First-principles data

[r²SCAN] (001) tetragonal Na2MgIn7 surface (P-4m2, No. 115): surface energy γ = 0.62 J/m2
[r²SCAN] (10-11) hexagonal Hf4Fe7Co surface (P-62m, No. 189): surface energy γ = 2.67 J/m2
[r2SCAN+U] (1-20) triclinic CaFe6O10 surface (P-1, No. 2): surface energy γ = 1.25 J/m2
[r²SCAN] MgFe2Ir4Al (P4mm), (104) surface: surface energy γ = 2.47 J/m2
[r2SCAN+rVV10] (100) tetragonal Zr3Co2Pd2In2Sb surface (I-4m2, No. 119): surface energy γ = 1.87 J/m2
[r²SCAN] (101) triclinic Tl2W2O7 surface (P-1, No. 2): surface energy γ = 0.17 J/m2
[r²SCAN] HfN2 (I4/mcm), (213) surface: surface energy γ = 1.92 J/m2
[r²SCAN] (111) monoclinic ordered Rb3AsTe0.5Se1.5S2 surface (P21/m, No. 11): surface energy γ = 0.19 J/m2
[r²SCAN] (110) cubic NbV2Ga surface (Fm-3m, No. 225): surface energy γ = 2.37 J/m2
[r²SCAN] (100) tetragonal ordered W0.8Mo0.2 surface (I4/m, No. 87): surface energy γ = 3.78 J/m2
[r²SCAN] CaScO2 (R-3m), (01-12) surface: surface energy γ = 0.75 J/m2
[r²SCAN] FeNi (Pmma), (011) surface: surface energy γ = 2.32 J/m2
[r²SCAN] (111) zinc blende titanium nitride surface: surface energy γ = 1.57 J/m2
[r²SCAN] (011) triclinic LiLa3HfTiO9 surface (P-1, No. 2): surface energy γ = 1.23 J/m2
[r²SCAN] (110) orthorhombic Cs2MgGe4 surface (Cmcm, No. 63): surface energy γ = 0.16 J/m2
[r²SCAN] (310) orthorhombic Rb2AuBi surface (Cmcm, No. 63): surface energy γ = 0.23 J/m2